Relaxed structures from a DFT study of N on As's site next to a vacancy of Ga in GaAs (F-43m)

They can include metastable forms and reference structures, such as a clean host or a free molecule. Learned potentials proposed many of the starting structures, and made any amorphous part.

A periodic cell (As127Ga127N, charge -1, net moment 2 μB), relaxed in HSE06:
255
Lattice="-11.367 11.367 11.367 11.367 -11.367 11.367 11.367 11.367 -11.367" pbc="T T T"
Ga 11.372 8.528 -8.525
Ga 8.527 11.372 -8.525
As 12.791 7.104 -7.102
As 9.945 9.946 -7.103
As 7.103 12.791 -7.102
Ga 11.366 5.684 -5.679
Ga 8.521 8.522 -5.682
Ga 5.683 11.366 -5.679
As 9.944 7.104 -4.257
As 7.103 9.944 -4.257
As 12.791 4.277 -4.248
As 4.276 12.792 -4.248
Ga 17.062 2.844 -2.846
Ga 11.364 2.85 -2.837
Ga 8.513 5.677 -2.844
Ga 14.208 5.709 -2.817
Ga 5.676 8.514 -2.844
Ga 11.365 8.528 -2.831
Ga 2.849 11.364 -2.837
Ga 8.528 11.366 -2.831
Ga 5.708 14.208 -2.817
Ga 2.844 17.062 -2.846
As 12.785 1.424 -1.42
As 4.249 4.25 -1.442
As 9.944 4.276 -1.412
As 15.634 4.27 -1.418
As 7.105 7.106 -1.417
As 12.795 7.148 -1.379
As 4.276 9.944 -1.412
As 9.952 9.953 -1.41
As 1.424 12.786 -1.42
As 7.147 12.796 -1.379
As 4.269 15.635 -1.418
Ga 11.363 -0.001 0
Ga 2.833 2.833 -0.013
Ga 8.5 2.841 -0.025
Ga 14.209 2.847 0
Ga 5.675 5.675 -0.017
Ga 11.366 5.71 0.019
Ga 2.841 8.501 -0.024
Ga 8.53 8.53 0.01
Ga -0.001 11.363 0
Ga 5.709 11.366 0.019
Ga 2.847 14.209 0
As 1.423 -1.42 1.418
As 12.784 -1.421 1.423
As 18.472 -1.416 1.425
As 4.261 1.42 1.415
As 9.931 1.425 1.407
As 15.631 1.424 1.42
As 1.42 4.261 1.415
As 7.102 4.268 1.415
As 12.787 4.27 1.423
As 4.267 7.102 1.415
As 1.424 9.932 1.407
As -1.421 12.784 1.423
As 4.269 12.787 1.423
As 1.423 15.631 1.42
As -1.417 18.472 1.425
As 9.957 7.142 1.453
As 7.142 9.958 1.453
Ga 17.053 -2.837 2.843
Ga 2.848 -0.006 2.84
Ga 8.521 -0.003 2.834
Ga 14.209 0 2.842
Ga -0.007 2.848 2.84
Ga 5.684 2.842 2.837
Ga 11.36 2.844 2.836
Ga 17.05 2.847 2.842
Ga 2.842 5.684 2.837
Ga 8.529 5.695 2.84
Ga -0.003 8.521 2.834
Ga 5.695 8.53 2.84
Ga 2.843 11.361 2.836
Ga -0.001 14.209 2.842
Ga -2.838 17.053 2.843
Ga 2.847 17.051 2.842
Ga 14.2 5.698 2.851
Ga 11.361 8.603 2.907
Ga 8.602 11.362 2.907
Ga 5.697 14.2 2.851
As 4.276 -1.435 4.259
As 9.944 -1.424 4.26
As 15.627 -1.421 4.267
As 1.421 1.421 4.26
As 7.103 1.419 4.26
As 12.788 1.424 4.263
As -1.436 4.277 4.259
As 4.264 4.264 4.26
As 9.947 4.266 4.26
As 15.627 4.27 4.264
As 1.418 7.104 4.26
As 7.112 7.112 4.265
As 12.782 7.119 4.269
As -1.425 9.944 4.26
As 4.266 9.947 4.26
As 1.423 12.788 4.263
As 7.119 12.782 4.269
As -1.421 15.628 4.267
As 4.269 15.628 4.264
As 10.018 10.019 4.415
Ga 8.528 -2.852 5.685
Ga 14.201 -2.853 5.677
Ga 2.849 -2.846 5.687
Ga 0 0 5.686
Ga 5.683 -0.004 5.685
Ga 11.367 -0.002 5.684
Ga 2.842 2.842 5.684
Ga 8.527 2.843 5.679
Ga 14.215 2.844 5.69
Ga -2.846 2.85 5.687
Ga -0.004 5.684 5.685
Ga 5.688 5.688 5.683
Ga 11.364 5.696 5.686
Ga -2.852 8.528 5.685
Ga 2.842 8.528 5.679
Ga 8.546 8.546 5.687
Ga -0.003 11.367 5.684
Ga 5.695 11.365 5.686
Ga -2.854 14.202 5.677
Ga 2.843 14.215 5.69
As 12.636 10.018 7.033
As 10.017 12.638 7.034
As 4.276 -4.271 7.107
As 9.952 -4.273 7.098
As 15.623 -4.277 7.096
As 1.424 -1.422 7.108
As 7.103 -1.426 7.107
As 12.791 -1.424 7.107
As -1.423 1.424 7.108
As 4.26 1.417 7.105
As 9.945 1.42 7.105
As -4.271 4.276 7.107
As 1.417 4.261 7.105
As 7.105 4.259 7.1
As 12.79 4.266 7.104
As -1.427 7.104 7.107
As 4.259 7.105 7.101
As 9.935 7.096 7.115
As 1.42 9.946 7.105
As 7.095 9.935 7.115
As -4.273 9.952 7.099
As -1.425 12.791 7.107
As 4.266 12.791 7.104
As -4.278 15.623 7.096
Ga 14.189 -5.761 8.447
Ga -5.761 14.189 8.447
Ga 8.53 -5.693 8.521
Ga 11.366 -2.852 8.523
Ga 5.676 -2.838 8.537
Ga 2.834 0.007 8.537
Ga 8.521 -0.001 8.529
Ga 0.007 2.835 8.537
Ga 5.686 2.841 8.521
Ga 11.372 2.843 8.523
Ga -2.839 5.677 8.537
Ga 2.841 5.686 8.521
Ga 8.523 5.678 8.527
Ga -5.694 8.53 8.521
Ga -0.001 8.522 8.529
Ga 5.678 8.524 8.527
Ga 11.363 8.546 8.505
Ga -2.852 11.366 8.523
Ga 2.842 11.372 8.523
Ga 8.545 11.363 8.505
As 9.957 -7.136 9.909
As 7.105 -4.265 9.945
As 12.795 -4.304 9.903
As 9.944 -1.426 9.947
As 4.272 4.272 9.931
As 9.95 4.259 9.946
As -4.266 7.106 9.945
As 7.105 7.106 9.945
As 12.785 7.112 9.939
As -1.427 9.944 9.947
As -7.137 9.957 9.909
As 4.259 9.95 9.946
As -4.304 12.796 9.903
As 7.111 12.786 9.939
As 4.256 -1.412 9.961
As 1.424 1.425 9.966
As 7.099 1.421 9.951
As -1.412 4.256 9.962
As 1.42 7.1 9.951
As 9.935 9.935 9.955
Ga 11.366 -5.701 11.342
Ga -5.702 11.366 11.341
Ga 8.529 -8.523 11.356
Ga 5.675 -5.666 11.376
Ga 2.822 -2.763 11.445
Ga 8.513 -2.838 11.374
Ga -0.001 0 11.401
Ga 5.664 0.018 11.387
Ga -2.764 2.822 11.445
Ga 8.529 2.841 11.365
Ga 2.865 2.865 11.371
Ga -5.666 5.675 11.376
Ga 0.018 5.664 11.387
Ga 5.688 5.689 11.362
Ga 11.367 5.688 11.363
Ga -8.523 8.53 11.356
Ga -2.839 8.514 11.374
Ga 2.841 8.53 11.365
Ga 8.523 8.524 11.373
Ga 5.688 11.368 11.363
Ga 11.364 11.365 11.356
As 9.947 -9.943 12.785
As 7.102 -7.097 12.783
As 9.944 -4.271 12.775
As 4.249 -4.241 12.801
As 7.089 -1.412 12.795
As 4.247 1.435 12.804
As -4.241 4.25 12.801
As 1.435 4.247 12.804
As 7.119 4.272 12.779
As -7.098 7.102 12.783
As -1.412 7.09 12.795
As 4.272 7.12 12.779
As -4.271 9.944 12.775
As 1.43 -1.304 12.902
As -1.305 1.431 12.902
Ga 8.5 -5.658 14.21
Ga 5.606 -2.763 14.229
Ga 8.513 0.007 14.216
Ga 5.679 2.865 14.186
Ga -2.764 5.606 14.229
Ga 2.865 5.68 14.186
Ga -5.659 8.501 14.21
Ga 0.007 8.514 14.216
Ga 2.653 0.348 14.398
Ga 0.347 2.653 14.398
N 1.701 1.701 15.35
As 7.063 -4.219 15.622
As 4.148 -1.304 15.62
As 7.085 1.425 15.626
As -1.305 4.149 15.62
As 4.247 4.247 15.616
As -4.22 7.063 15.622
As 1.424 7.085 15.626
As 7.099 7.1 15.63
Ga 2.653 2.653 16.703
Ga 5.664 5.664 17.033
Ga 5.665 -5.658 17.052
Ga 2.776 -2.764 17.056
Ga 5.65 0 17.051
Ga -2.765 2.777 17.056
Ga -5.658 5.666 17.052
Ga -0.001 5.65 17.051
As 4.149 1.431 18.355
As 1.431 4.149 18.355
As 4.23 -4.225 18.46
As -4.225 4.231 18.461
Ga 2.777 -0.005 19.815
Ga -0.005 2.778 19.816
As 1.415 1.415 21.299

A periodic cell (As127Ga127N, charge -2, net moment 1 μB), relaxed in r2SCAN:
255
Lattice="-11.3358 11.3358 11.3358 11.3358 -11.3358 11.3358 11.3358 11.3358 -11.3358" pbc="T T T"
Ga 11.343 8.505 -8.506
Ga 8.501 11.342 -8.502
As 12.756 7.084 -7.083
As 9.918 9.918 -7.085
As 7.081 12.758 -7.082
Ga 11.335 5.669 -5.664
Ga 8.498 8.497 -5.668
Ga 5.666 11.336 -5.663
As 12.756 4.264 -4.236
As 9.917 7.083 -4.245
As 7.083 9.916 -4.246
As 4.262 12.759 -4.238
Ga 11.331 2.841 -2.828
Ga 17.014 2.834 -2.836
Ga 8.488 5.656 -2.84
Ga 14.167 5.694 -2.806
Ga 5.658 8.486 -2.841
Ga 11.334 8.506 -2.821
Ga 2.835 11.333 -2.836
Ga 8.506 11.332 -2.821
Ga 5.694 14.169 -2.807
Ga 2.842 17.022 -2.832
As 12.751 1.422 -1.412
As 4.238 4.231 -1.437
As 9.917 4.263 -1.409
As 15.59 4.258 -1.411
As 7.082 7.08 -1.421
As 12.759 7.128 -1.373
As 4.252 9.914 -1.422
As 9.924 9.923 -1.404
As 1.419 12.753 -1.419
As 7.125 12.758 -1.377
As 4.259 15.589 -1.413
Ga 11.332 0 0.003
Ga 17.008 0.001 -0.003
Ga 2.822 2.814 -0.016
Ga 8.476 2.832 -0.025
Ga 14.166 2.846 0.008
Ga 5.657 5.654 -0.019
Ga 11.326 5.698 0.022
Ga 2.832 8.474 -0.027
Ga 8.499 8.498 0.008
Ga 0.001 11.334 -0.002
Ga 5.679 11.327 0.003
Ga 2.84 14.169 0.001
Ga 0.011 17.016 -0.011
As 12.751 -1.419 1.421
As 18.424 -1.415 1.418
As -1.415 1.417 1.415
As 4.254 1.414 1.414
As 9.907 1.423 1.407
As 15.587 1.422 1.418
As 1.417 4.245 1.412
As 7.082 4.254 1.41
As 12.751 4.27 1.427
As 4.25 7.078 1.407
As 9.93 7.125 1.448
As 1.421 9.904 1.402
As 7.093 9.924 1.418
As 4.256 12.75 1.415
As -1.417 12.752 1.416
As 1.419 15.589 1.415
As -1.411 18.422 1.417
Ga 17.008 -2.832 2.832
Ga 2.841 -0.009 2.829
Ga 8.506 -0.003 2.834
Ga 14.169 0.001 2.837
Ga -0.007 2.839 2.833
Ga 5.669 2.833 2.829
Ga 11.328 2.845 2.832
Ga 16.997 2.847 2.839
Ga 2.834 5.665 2.828
Ga 8.502 5.686 2.827
Ga -0.001 8.499 2.828
Ga 5.681 8.497 2.824
Ga 2.84 11.326 2.828
Ga 5.685 14.15 2.847
Ga 0.003 14.17 2.833
Ga -2.827 17.007 2.831
Ga 2.841 17 2.836
Ga 14.141 5.711 2.864
Ga 11.259 8.619 2.934
Ga 8.573 11.244 2.891
As 4.267 -1.432 4.249
As 1.418 1.415 4.249
As -1.431 4.264 4.249
As 1.417 7.084 4.249
As -1.42 9.917 4.249
As 4.26 9.918 4.248
As 7.105 12.728 4.235
As 9.922 -1.423 4.253
As 15.585 -1.419 4.254
As 7.089 1.418 4.251
As 12.753 1.424 4.252
As 4.255 4.253 4.25
As 9.922 4.266 4.251
As 15.578 4.27 4.254
As 7.099 7.101 4.255
As 12.734 7.144 4.271
As 1.421 12.751 4.251
As -1.416 15.584 4.254
As 4.258 15.581 4.252
As 10.042 10.114 4.439
Ga 8.572 8.574 5.596
Ga 14.162 -2.85 5.66
Ga 2.842 -2.837 5.671
Ga 8.506 -2.848 5.671
Ga 0.001 -0.001 5.67
Ga 5.671 -0.002 5.669
Ga 11.337 0 5.669
Ga -2.838 2.841 5.674
Ga 2.837 2.834 5.667
Ga 8.508 2.844 5.662
Ga 14.173 2.845 5.678
Ga -0.002 5.669 5.67
Ga 5.681 5.68 5.658
Ga 11.334 5.706 5.672
Ga -2.846 8.506 5.672
Ga 2.84 8.505 5.663
Ga -0.001 11.335 5.669
Ga 5.69 11.336 5.67
Ga 8.562 14.097 5.664
Ga -2.845 14.161 5.66
Ga 2.837 14.175 5.677
As 9.967 12.644 7.039
As 4.263 -4.258 7.089
As 9.925 -4.267 7.08
As 15.58 -4.271 7.073
As 1.421 -1.419 7.089
As 7.085 -1.423 7.088
As 12.753 -1.423 7.083
As -1.418 1.418 7.089
As 4.254 1.416 7.086
As 9.92 1.421 7.085
As 1.416 4.249 7.085
As -4.257 4.263 7.088
As 7.095 4.261 7.081
As 12.755 4.266 7.084
As -1.422 7.083 7.088
As 4.253 7.086 7.08
As 9.923 7.123 7.083
As -4.264 9.923 7.082
As 1.418 9.918 7.088
As 7.092 9.901 7.077
As -1.42 12.753 7.087
As 4.255 12.752 7.085
As -4.266 15.575 7.076
Ga 14.152 -5.752 8.425
Ga 11.411 8.574 8.433
Ga -5.749 14.14 8.421
Ga 8.507 -5.685 8.498
Ga 5.661 -2.83 8.516
Ga 11.334 -2.848 8.499
Ga 2.831 0.008 8.514
Ga 8.501 0.002 8.504
Ga 0.01 2.825 8.515
Ga 5.679 2.842 8.494
Ga 11.343 2.844 8.498
Ga -2.827 5.657 8.517
Ga 2.838 5.671 8.497
Ga 8.523 5.694 8.483
Ga -5.675 8.498 8.506
Ga 0.001 8.497 8.507
Ga 5.676 8.508 8.492
Ga -2.846 11.331 8.5
Ga 2.836 11.342 8.504
Ga 8.526 11.32 8.48
As 9.932 -7.116 9.89
As 7.086 -4.256 9.92
As 12.759 -4.296 9.875
As 4.243 -1.409 9.937
As 9.917 -1.423 9.92
As 1.422 1.418 9.938
As 7.082 1.419 9.923
As -1.406 4.239 9.935
As 4.262 4.259 9.906
As 9.924 4.26 9.911
As -4.246 7.08 9.923
As 1.419 7.077 9.925
As 7.093 7.091 9.913
As 12.75 7.1 9.907
As -7.085 9.924 9.912
As -1.42 9.916 9.922
As 4.252 9.921 9.917
As 9.929 9.901 9.914
As -9.902 12.728 9.9
As 7.094 12.747 9.912
As -4.29 12.758 9.88
Ga 8.505 -8.502 11.328
Ga 11.335 -5.686 11.316
Ga 8.489 -2.83 11.345
Ga 8.511 2.841 11.327
Ga 2.859 2.852 11.343
Ga -5.647 5.655 11.348
Ga 5.679 5.676 11.326
Ga -8.491 8.497 11.325
Ga -2.826 8.486 11.347
Ga 2.837 8.504 11.334
Ga 8.513 8.508 11.33
Ga -5.67 11.327 11.326
Ga 5.655 -5.647 11.351
Ga 2.805 -2.75 11.422
Ga -0.001 0.002 11.375
Ga 5.649 0.02 11.356
Ga -2.752 2.804 11.418
Ga 0.022 5.641 11.357
As 9.916 -4.258 12.743
As 7.099 4.259 12.743
As 4.26 7.093 12.745
As -9.914 9.918 12.746
As 7.08 -7.077 12.751
As 4.233 -4.225 12.772
As 7.068 -1.409 12.762
As 4.23 1.422 12.775
As -4.229 4.231 12.767
As 1.426 4.222 12.774
As -7.074 7.078 12.755
As -1.404 7.065 12.761
As -4.244 9.914 12.753
As 1.407 -1.312 12.875
As -1.324 1.405 12.871
Ga 5.662 2.852 14.146
Ga 2.857 5.651 14.149
Ga 8.475 -5.642 14.175
Ga 5.582 -2.75 14.2
Ga 8.491 0.008 14.175
Ga -2.755 5.584 14.189
Ga -5.639 8.474 14.174
Ga 0.009 8.485 14.179
Ga 2.637 0.321 14.368
Ga 0.328 2.622 14.359
N 1.692 1.687 15.312
As 7.042 -4.208 15.582
As 4.13 -1.312 15.598
As 7.067 1.418 15.583
As -1.306 4.132 15.578
As 4.231 4.222 15.579
As -4.206 7.04 15.582
As 1.421 7.058 15.584
As 7.08 7.077 15.587
Ga 2.646 2.622 16.676
Ga 5.646 -5.637 17.016
Ga 5.629 0.001 17.006
Ga -5.646 5.649 17.006
Ga -0.001 5.624 17.006
Ga 5.648 5.641 16.983
Ga 2.733 -2.716 17.082
As 1.227 -1.22 18.297
As 4.133 1.404 18.329
As 1.426 4.132 18.312
As 4.22 -4.21 18.411
As -4.22 4.219 18.409
Ga 2.776 -0.092 19.767
Ga 0.004 2.762 19.779
Ga 0 0 22.652

A periodic cell (As127Ga127N, charge -2, net moment 1 μB), relaxed in HSE06:
255
Lattice="-11.367 11.367 11.367 11.367 -11.367 11.367 11.367 11.367 -11.367" pbc="T T T"
Ga 11.372 8.523 -8.525
Ga 8.528 11.373 -8.53
As 12.792 7.099 -7.101
As 9.944 9.944 -7.104
As 7.103 12.791 -7.103
Ga 11.366 5.681 -5.678
Ga 8.52 8.521 -5.683
Ga 5.684 11.366 -5.68
As 9.943 7.102 -4.258
As 7.102 9.944 -4.256
As 12.793 4.274 -4.249
As 4.275 12.79 -4.247
Ga 11.363 2.844 -2.844
Ga 17.067 2.851 -2.84
Ga 8.509 5.674 -2.848
Ga 14.206 5.71 -2.815
Ga 5.671 8.511 -2.847
Ga 11.362 8.529 -2.828
Ga 2.848 11.361 -2.836
Ga 8.528 11.364 -2.828
Ga 5.709 14.204 -2.813
As 12.787 1.422 -1.423
As 4.242 4.25 -1.442
As 9.941 4.264 -1.425
As 15.631 4.271 -1.417
As 7.099 7.102 -1.425
As 12.792 7.145 -1.38
As 4.274 9.944 -1.413
As 9.949 9.951 -1.406
As 1.426 12.785 -1.416
As 7.147 12.794 -1.376
As 4.269 15.632 -1.415
Ga 11.364 0 -0.002
Ga 17.061 0.01 -0.012
Ga 2.821 2.831 -0.015
Ga 8.496 2.84 -0.027
Ga 14.207 2.848 0
Ga 5.669 5.672 -0.02
Ga 11.357 5.697 0.004
Ga 2.839 8.499 -0.026
Ga 8.519 8.523 0.009
Ga -0.001 11.362 0.003
Ga 5.714 11.356 0.024
Ga 2.854 14.203 0.009
Ga 0 17.049 0.002
As 1.42 -1.42 1.42
As 12.786 -1.421 1.42
As 18.471 -1.415 1.422
As 4.256 1.42 1.416
As 9.931 1.425 1.406
As 15.63 1.423 1.419
As 1.416 4.265 1.418
As 7.096 4.262 1.411
As 12.783 4.267 1.419
As 4.264 7.101 1.413
As 9.951 7.115 1.424
As 1.426 9.933 1.41
As -1.424 12.785 1.424
As 4.281 12.785 1.431
As 1.426 15.627 1.424
As -1.42 18.474 1.422
As 7.145 9.958 1.454
Ga 17.052 -2.835 2.84
Ga 2.847 -0.008 2.841
Ga 8.522 -0.002 2.837
Ga 14.208 0.002 2.84
Ga -0.01 2.848 2.837
Ga 5.68 2.841 2.836
Ga 11.357 2.847 2.836
Ga 17.046 2.848 2.843
Ga 2.84 5.684 2.836
Ga 8.52 5.697 2.832
Ga -0.004 8.528 2.84
Ga 5.7 8.524 2.833
Ga 2.852 11.358 2.839
Ga 0 14.205 2.846
Ga 2.854 17.042 2.848
Ga -2.84 17.054 2.841
Ga 14.188 5.699 2.853
Ga 11.269 8.604 2.902
Ga 5.727 14.178 2.873
Ga 8.645 11.283 2.95
As 12.757 7.122 4.242
As 4.276 -1.436 4.261
As 9.944 -1.425 4.261
As 15.626 -1.42 4.266
As 1.418 1.421 4.26
As 7.103 1.42 4.261
As 12.785 1.424 4.263
As -1.436 4.278 4.26
As 4.263 4.265 4.261
As 9.944 4.271 4.259
As 15.623 4.269 4.263
As 1.42 7.107 4.262
As 7.117 7.117 4.266
As -1.427 9.948 4.264
As 4.276 9.948 4.261
As 1.427 12.786 4.265
As 7.162 12.769 4.282
As -1.424 15.627 4.266
As 4.281 15.62 4.266
As 10.145 10.075 4.463
Ga 8.591 8.599 5.605
Ga 8.528 -2.855 5.687
Ga 14.198 -2.854 5.675
Ga 2.848 -2.847 5.69
Ga -0.001 -0.001 5.686
Ga 5.684 -0.003 5.685
Ga 11.366 -0.002 5.685
Ga -2.845 2.847 5.686
Ga 2.841 2.844 5.682
Ga 8.528 2.847 5.678
Ga 14.214 2.843 5.692
Ga -0.003 5.686 5.684
Ga 5.694 5.696 5.673
Ga 11.367 5.702 5.686
Ga -2.855 8.528 5.686
Ga 2.851 8.531 5.676
Ga 14.157 8.566 5.657
Ga -0.001 11.367 5.684
Ga 5.72 11.366 5.685
Ga -2.859 14.2 5.675
Ga 2.852 14.212 5.693
As 4.274 -4.27 7.107
As 9.949 -4.277 7.1
As 15.616 -4.278 7.095
As 1.421 -1.423 7.109
As 7.102 -1.427 7.107
As 12.788 -1.425 7.107
As -1.423 1.423 7.109
As 4.259 1.418 7.104
As 9.944 1.421 7.107
As -4.268 4.271 7.109
As 1.419 4.264 7.105
As 7.104 4.262 7.099
As 12.787 4.264 7.104
As -1.428 7.104 7.108
As 4.27 7.113 7.1
As 9.92 7.107 7.09
As 1.424 9.946 7.105
As 7.138 9.949 7.102
As 12.733 9.935 7.116
As -4.278 9.952 7.099
As -1.427 12.787 7.103
As 4.276 12.789 7.103
As -4.282 15.623 7.092
Ga 14.177 -5.766 8.442
Ga -5.767 14.192 8.448
Ga 8.519 -5.692 8.528
Ga 11.362 -2.855 8.522
Ga 5.671 -2.836 8.54
Ga 2.831 0.009 8.538
Ga 8.52 0 8.53
Ga 0.007 2.838 8.538
Ga 5.685 2.845 8.519
Ga 11.372 2.842 8.527
Ga -2.838 5.675 8.54
Ga 2.848 5.694 8.517
Ga 8.527 5.688 8.516
Ga 14.208 5.69 8.524
Ga -5.698 8.529 8.522
Ga 0.001 8.524 8.527
Ga 5.707 8.546 8.505
Ga 11.321 8.525 8.526
Ga -2.855 11.365 8.523
Ga 2.851 11.375 8.52
Ga 8.591 11.446 8.452
As 12.757 -9.925 9.93
As 9.951 -7.107 9.936
As 7.099 -4.258 9.949
As 12.792 -4.303 9.906
As 9.943 -1.425 9.949
As 4.27 4.274 9.932
As 9.947 4.262 9.944
As -4.269 7.104 9.947
As 1.422 7.101 9.95
As 7.109 7.111 9.94
As 12.782 7.108 9.943
As -1.428 9.943 9.947
As -7.132 9.958 9.921
As 4.27 9.951 9.938
As 9.92 9.961 9.944
As -4.308 12.794 9.903
As 7.117 12.785 9.934
As 4.249 -1.411 9.963
As 1.421 1.426 9.965
As 7.096 1.421 9.952
As -1.414 4.254 9.965
Ga 8.52 -8.514 11.354
Ga 5.669 -5.663 11.379
Ga 11.357 -5.687 11.354
Ga 8.509 -2.835 11.377
Ga -0.001 0 11.408
Ga 5.656 0.021 11.387
Ga 8.527 2.843 11.364
Ga 2.859 2.868 11.373
Ga -5.663 5.668 11.383
Ga 0.019 5.664 11.387
Ga 5.691 5.694 11.357
Ga -8.526 8.527 11.361
Ga -2.838 8.511 11.376
Ga 2.848 8.534 11.357
Ga 8.527 8.535 11.363
Ga -5.698 11.365 11.351
Ga 2.81 -2.758 11.45
Ga -2.758 2.811 11.456
As 9.944 -9.942 12.78
As 7.096 -7.094 12.789
As 9.941 -4.258 12.787
As 4.242 -4.241 12.801
As 7.085 -1.409 12.795
As 4.236 1.431 12.806
As -4.238 4.244 12.807
As 1.425 4.243 12.808
As 7.113 4.271 12.779
As -7.097 7.099 12.786
As -1.414 7.086 12.797
As 4.27 7.119 12.777
As -4.268 9.942 12.78
As 1.408 -1.325 12.907
As -1.317 1.411 12.913
Ga 8.496 -5.656 14.212
Ga 5.6 -2.764 14.226
Ga 8.508 0.009 14.218
Ga 5.667 2.865 14.186
Ga -2.758 5.595 14.24
Ga 2.859 5.678 14.183
Ga -5.657 8.497 14.214
Ga 0.007 8.513 14.213
Ga 2.627 0.339 14.393
Ga 0.325 2.645 14.405
N 1.699 1.708 15.343
As 7.059 -4.219 15.624
As 4.144 -1.304 15.614
As 7.077 1.425 15.626
As -1.317 4.138 15.64
As 4.236 4.246 15.62
As -4.22 7.06 15.624
As 1.421 7.086 15.625
As 7.096 7.099 15.63
Ga 2.627 2.658 16.712
Ga 5.656 5.664 17.03
Ga 5.669 -5.667 17.053
Ga 5.641 -0.002 17.054
Ga -2.722 2.734 17.135
Ga -0.001 5.643 17.051
Ga -5.653 5.66 17.062
As -1.223 1.221 18.343
As 4.144 1.437 18.355
As 1.408 4.144 18.376
As 4.235 -4.237 18.46
As -4.222 4.23 18.46
Ga -0.097 2.782 19.814
Ga 2.79 0.027 19.852
Ga 0 -0.002 22.716
